Calculated properties

Formula & Symmetry & Case & Theory & Remark & Electron effective mass m* [m_e] \\
\hline
LaYSc2O6 & Cm & -1% biaxial strain in the (001) plane & vdW-DF-cx & - & 1.30 \\
orthorhombic GaAlPSb & Pmm2 & - & DFT-PBEsol & doubtful: the gap is so narrow that the bands may be inverted & 0.15 \\
NaCrSe2 & R-3m & - & DFT-PBE & - & 0.39 \\
orthorhombic CdMnZnS3 & Imm2 & (001)-plane biaxial strain: -0.75% & DFT-PBEsol & - & 0.34 \\
YSc2In2N5 & R3m & -0.75% uniaxial strain along [11-20] & DFT-PBEsol & doubtful & 0.53 \\
monoclinic ordered Sn0.75Si0.25O2 & C2/m & (001)-plane biaxial strain: +0.5% & DFT (r2SCAN) & - & 0.25 \\
cubic ZrSn3C4 & P-43m & +1.5% [001] uniaxial strain, lateral dimensions fixed & RPBE & - & 0.39 \\
orthorhombic K2MnPI & Ima2 & (100)-plane biaxial strain: +1% & DFT-PBE & not the ground state & 1.11 \\
tetragonal ordered Cd0.5Zn0.5S & P-4m2 & uniaxial strain ε = -1% along [110] & GLLB-SC & - & 0.19 \\
tetragonal Sr2HfZrO6 & I4/m & (001)-plane biaxial strain: +1.6% & DFT (LDA) & - & 0.62 \\
orthorhombic AgNO2 & Imm2 & uniaxial strain ε = +2.4% along [100] & r2SCAN+D3(BJ) & - & 1.70 \\
Zn4Se2STe & Pm & -0.75% biaxial strain in the (010) plane & DFT-PBE & - & 0.12 \\
orthorhombic AlB7N8 & Imm2 & - & GFN1-xTB (tight binding) & doubtful: it relaxed to a cell whose proportions differ from the given one's by over 8% & 1.26 \\
WMo3Se5Te3 & P3m1 & - & optB88-vdW & doubtful: the gap is so narrow that the bands may be inverted & 0.76 \\
rhombohedral Li2NbBiO6 & R-3 & (0001)-plane biaxial strain: +2.25% & SCAN & - & 0.65 \\
monoclinic CdZnNb2S7 & C2 & (001)-plane biaxial strain: -1.5% & DFT-PBEsol & doubtful & 1.30 \\
monoclinic SiGeP2O & P2_1 & - & DFT-PBEsol & - & 0.36 \\
Mg2GeSiN4 & Pc & +2% uniaxial strain along [100] & DFT (LDA) & - & 0.31 \\
orthorhombic Ba3HfZr2O9 & Cmmm & - & DFT-PBE & - & 0.47 \\
NiV2O6 & - & nanosheet & DFT-PBEsol & doubtful & 3.31 \\
orthorhombic Ti2N2S & Cmc2_1 & - & DFT-PBEsol & - & 0.96 \\
hexagonal Lu2GaScO6 & P-6m2 & - & vdW-DF2 & - & 0.85 \\
monoclinic MgCd2Se3 & P2_1 & uniaxial strain ε = +0.5% along [010] & vdW-DF & - & 0.13 \\
trigonal Ga2BAl3N6 & P31m & (0001)-plane biaxial strain: +2% & DFT (LDA) & - & 0.29 \\